Simulation summary

Calculations on a film, in (110) orientation, of ZrTaRu (about 11 Å thick, with rhodium in place of the outermost ruthenium) with DFT-HSE06 yield a work function Φ of 4.12 eV.
With optB88-vdW, we obtain for the (010) surface of Y7Pt2Se2 in Imm2 (22.6 Å film) a work function Φ of 3.75 eV.
With HSE12s, we obtain for δ-Al$_{3}$Ni$_{2}$ a density of states N(E) averaged over approximately E$_{F}$ ± 0.4 eV of 0.229 states/eV per atom.
With HISS, we obtain for a film, in (001) orientation, of Y$_{5}$InTe$_{4}$ (thickness ≈ 9 Å, indices referred to the ordered cell, Tl substituted for the outermost In) a computed bandgap of 0.00 eV.
With DFT-HSE06, we obtain for triclinic Pd$_{8}$GaTe$_{2}$ in P$\bar{1}$ a computed bandgap of 0.00 eV.
Calculations on the (110) surface of NbVFe2 in P4/mmm (5.9 Å film) with PBEsol+DMFT yield a computed bandgap of 0.00 eV.
With DFT-PBEsol, we obtain for trigonal Ga$_{3}$BN$_{3}$P(11$\bar{2}$0) in P3m1 (film 6.4 angstroms in thickness) a valence band maximum below the vacuum level of 5.29 eV.
Calculations on the (110) surface of VFe2Pt2 in C2/m (9.5 Å film) with DFT-r2SCAN (remark: doubtful) yield a density of states N(E) averaged over approximately E$_{F}$ ± 0.2 eV of 0.756 states/eV per atom, a DOS spin polarization near E$_{F}$ of -44.57 % and a maximum local spin moment of 3.144 μB.